L10 Ni2FeGa was studied in PBE, where its magnetic moment equals 0.83 μB per atom. Experimentally, Ni2FeGa (orthorhombic martensite) has a saturation moment per atom of 0.792 μB (5 K).